r²SCAN predicts that an O vacancy near the interface of amorphous Al2O3 on amorphous In3GaZn2O8 (4.2 Å into the amorphous In3GaZn2O8 from interface 2, at a site bonded to 3 In) (remark: one site in one model; shallow levels aren't counted; the defect moves or rebonds away from this site; a lower structure may be missing) has a stable defect charge from VBM to CBM of amorphous In3GaZn2O8 of 2 e. TASK gives interstitial hydrogen near the interface between amorphous HfO2 and the underlying amorphous In3GaZn2O8 (host a-In3GaZn2O8, depth from interface 1: 6.3 Å, bonded neighbors: 1 O at q = +1, 2 In at q = -1) (remark: one site in one model; shallow levels aren't counted) a stable defect charge from VBM to CBM of amorphous In3GaZn2O8 of 1 e.